Computed values

At the DFT-r2SCAN level, LuTiSi (P4/nmm) shows a volume of 19.4 Å³ per atom.
According to DFT-r2SCAN, ordered Mg2Sn0.5Si0.5 (No. 123) has a calculated min. direct gap of 0.32 eV and a bandgap calculated with spin–orbit coupling (SOC) of 0.08 eV.
According to DFT-r2SCAN, Ti6NiN3 (No. 11) has a density of states at the Fermi level of 0.51 per eV per atom.
According to DFT-r2SCAN, CoHo2Ge2 (No. 12) has a ρλ product along the least favorable axis of 70.7 ×10⁻¹⁶ Ω m².
According to r2SCAN+rVV10, Sr2PdSb2 (C2/m) has a palladium electric field gradient (Vzz) of 12.6 ×10²¹ V/m², an asymmetry parameter η of the Pd EFG tensor of 0.12, an abs(CQ) for Pd of 201 MHz and a highest-frequency Pd NQR line of 60.0 MHz.
According to r2SCAN + SOC, ZnRh2Co (No. 225) has a spin magnetization μ₀M of 0.85 T.
According to DFT-r2SCAN, UTl4O5 (No. 87) has a modulus of elasticity in shear of 19.9 GPa, a modulus of elasticity in tension of 51.5 GPa, a ν of 0.29, a D_calc of 9.59 g/cm3, a bulk modulus of elasticity of 37.6 GPa and a universal elastic anisotropy (AU) of 0.74.
According to r2SCAN+rVV10, Rb2IrBrCl5 (I4mm) has a saturation magnetic polarisation Js of 0.049 T and a spin polarization P at the Fermi energy of -100 %.